DFT results

an isolated slab with 6 metal-atom layers built from bulk P21/c ZrO2 in the (111) orientation (Gd-doped in the first subsurface cation layer, 2 Gd on Zr sites and 1 oxygen vacancy per 49 Å², unpassivated) was studied in PBEsol on r2SCAN+rVV10 geometries (remark: not checked against measurements), where its E_sol (from bixbyite Gd2O3, releasing m-ZrO2) equals 0.052 eV per Gd and its change in the vacuum level difference across the slab relative to the undoped slab (surface closer to the dopants minus surface farther away) equals -0.66 eV.